Calculated properties

Formula, Symmetry, Case, Method, Atomic volume [A^3/atom]
Al1 Ga1 N1 P1, P3m1, uniaxial strain ∥ [11-20]: +2.4%, PBEsol, 15.6